DFT results

CO⁺ + ZnCl$_{2}$ + 2e⁻ fragmentation channel of gas-phase ZnCl$_{2}$(CO) under electron impact by CCSD(T)//ωB97X-D3(BJ) (remark: not checked against measurements) → thermochemical threshold energy at 0 K 14.18 eV
gas-phase dissociative ionization e⁻ + AlCl3(NCMe) → AlCl2(NCMe) + Cl⁺ + 2 e⁻, NCMe: acetonitrile by ωB97M-V//ωB97X-D3(BJ) (remark: not checked against measurements) → thermochemical threshold energy at 0 K 18.42 eV
gas-phase dissociative ionization e⁻ + Si(nPr)Cl → Si(nPr) + Cl⁺ + 2 e⁻ by ωB97M-V//ωB97X-D3(BJ) (remark: not checked against measurements) → thermochemical threshold energy at 0 K 17.62 eV
gas-phase ion-pair production with cation rearrangement (e⁻ + CH$_{2}$FCHF$_{2}$ → CHF$_{2}$CH$_{2}$⁺ + F⁻ + e⁻), parent molecule: 1,1,2-trifluoroethane by B2GP-PLYP-D3(BJ)//ωB97X-D3(BJ) (remark: not checked against measurements) → thermochemical threshold energy at 0 K 8.88 eV